{"compound": "LaAgSe2", "space_group": "#19", "method": "r²SCAN+rVV10", "bulk modulus [GPa]": 50}
{"compound": "EuCd2P2", "space_group": "#164", "system": "151Eu Mössbauer parameters", "method": "r2SCAN", "isomer shift against EuF3 (Eu) [mm/s]": -11.3, "quadrupole coupling (Eu) [mm/s]": 2.15, "field gradient Vzz (Eu) [×10²¹ V/m²]": 1.71, "field gradient's asymmetry (Eu)": 0.00}
{"compound": "Ca12Bi4N3S", "space_group": "Im-3m", "method": "r²SCAN+rVV10", "bulk modulus [GPa]": 54}
{"compound": "MgCr3VS8", "space_group": "R3m", "method": "HSE06", "calculated least direct gap [eV]": 1.13}